Within r2SCAN, Na2Ga2GeS6 [Fdd2] is found to have a magnetic moment per atom of 0.00 μ_B/atom.

Within r2SCAN, AlVO3 [R-3] (remark: the magnetic order is undecided) is found to have a largest local moment of 1.46 μ_B and a Js of 0.00 T.

Within r²SCAN, for the best-conducting or the mean polarisation, C3 Cr2 Nb2 [C2/m] (remark: above a zero of ε1 at 0.46 eV that is too damped to count) is found to have an energy ħω_pl of the lowest plasma resonance (highest-conductivity or mean polarisation) of 23.24 eV.

Mo4 Si3 V1 [I4/mcm] was studied in r2SCAN, where its mass density equals 7.76 g cm⁻³, its E_compound − E_competing phases equals -25 meV/atom, its cohesion energy equals 5.63 eV/atom and its density of states at the Fermi level equals 0.54 per eV per atom.